## orthorhombic Pb4 S1 Se5 Sn4 Te2 (space group No. 42)
PBEsol results
Pb2Sn2S3Te–Pb2Sn2Se3Te mixing energy (Pmm2 endmembers as reference): -3.597 meV/atom

## orthorhombic Pb4 S5 Se1 Sn4 Te2 (space group No. 42)
AM05 results
remark: doubtful: it includes the strain energy of another functional's geometry
Pb2Sn2S3Te–Pb2Sn2Se3Te mixing energy (Pmm2 endmembers as reference): 8.335 meV/atom